Simulation summary

Calculations on the reaction cyclo[CH2CH2CH2CHCH]* → cyclo[CH2CH2CHCHCH]* + H* on Al-terminated NiAl(100) with RPBE//rev-vdW-DF2 yield an E_a from the adsorbed reactant of 0.98 eV and an E_TS − E(gas-phase reactant) of 0.13 eV. With HSE06, we obtain for the (Li_Ga–Hf_Ga) defect complex in β-gallium(III) oxide (charge +1, spin 1, on the Ga site with 4 O at a mean 1.84 Å and the Ga site with 6 O at a mean 2.00 Å, about C1 symmetry, nucleus: Ga with 4 O at 1.82 to 1.89 Å, 3.55 Å from the atom with the most spin) (remark: the isotropic part lacks core polarization) a ⁶⁹Ga principal hyperfine coupling constant (smallest in magnitude) of -39.2 MHz, an intermediate-magnitude principal value of the ⁶⁹Ga hyperfine tensor of -40.8 MHz and a largest-magnitude principal value of the ⁶⁹Ga hyperfine tensor of -41.7 MHz.